Computed values

Task: estimate the the study of a defect in HSE06 (with r2SCAN's lattice and size correction) result for a Li$_{Mg}$ center in cubic MgO$_{2}$.
Answer: HSE06 acceptor ionisation energy of the defect, measured from the top of the valence band 1.12 eV and deepest defect level from the nearest band edge (HSE06) 1.12 eV

Task: estimate the the study of a defect in HSE06 (with r2SCAN's lattice and size correction) result for interstitial H in BaSm5Al3Si9ON20 in P1 (remark: 4f levels left out).
Answer: HSE06 acceptor ionisation energy of the defect, measured from the top of the valence band 1.98 eV, deepest defect level from the nearest band edge (HSE06) 1.98 eV, depth of the hydrogen interstitial donor level below the conduction band edge, from HSE06 2.06 eV and HSE06 formation energy of H_i⁺ at the VBM (H$_{2}$ gas reference) -0.56 eV